amorphous Al2O3 surface at a coverage of 7.2 OH per nm², surface O atom (bonded to H and 2 Al; donating an H bond to Cl; 2.4 Å below the adsorbate-free surface's top heavy atom) beside intact adsorbed Si(nPr)Cl3, adsorbed at an areal density of 0.90/nm²
functional: r2SCAN ΔSCF on r2SCAN+rVV10 geometries
remark: its lab check passed, but had no case like this; one small patch, and a learned potential made the glass; the surface is metastable, as it has a lower form; at best metastable, as a reacted form is lower; a bond of the surface opens
core-level O 1s binding energy (from the vacuum level of the adsorbate-free surface, calibrated to one measured line): 538.25 eV
core-level O 1s binding-energy shift (relative to the substrate's own line): 2.21 eV
initial-state part of the O 1s shift (relative to the substrate's own line): 1.64 eV
final-state (screening) part of the O 1s shift (relative to the substrate's own line): 0.57 eV

bare monoclinic-phase HfO2 (001) substrate, surface O atom (bonded to 4 Hf; 2.8 Å below the adsorbate-free surface's top heavy atom) beside reacted H2O (split into OH (on Hf) and H (on O)), adsorbed at an areal density of 0.95/nm²
functional: r2SCAN ΔSCF on r2SCAN+rVV10 geometries
remark: its lab check passed, but had no case like this; the surface is metastable, as it has a lower form; other products may be lower
core-level O 1s binding energy (from the vacuum level of the adsorbate-free surface, calibrated to one measured line): 536.28 eV
core-level O 1s binding-energy shift (relative to the substrate's own line): 0.24 eV
initial-state part of the O 1s shift (relative to the substrate's own line): 0.18 eV
final-state (screening) part of the O 1s shift (relative to the substrate's own line): 0.06 eV

amorphous SiO2 surface at a coverage of 4.1 OH per nm², surface O atom (bonded to Si, and to Sn of the adsorbate; 0.4 Å below the adsorbate-free surface's top heavy atom; one of 3 alike) beside the adsorbed product of the step O-H* + (O)2Sn(NMe2)2* → (O)3Sn(NMe2)* + HNMe2 (earlier: Sn(NMe2)4 binds at O-H and loses NMe2 as HNMe2, then the grafted group loses NMe2 as HNMe2 to another O-H), adsorbed at an areal density of 0.69/nm²
functional: PBEsol ΔSCF on r2SCAN+rVV10 geometries
remark: its lab check passed, but had no case like this; one small patch, and a learned potential made the glass; the surface is metastable, as it has a lower form; the product may have lower forms
core-level O 1s binding energy (from the vacuum level of the adsorbate-free surface, calibrated to one measured line): 537.40 eV
core-level O 1s binding-energy shift (relative to the substrate's own line): -0.76 eV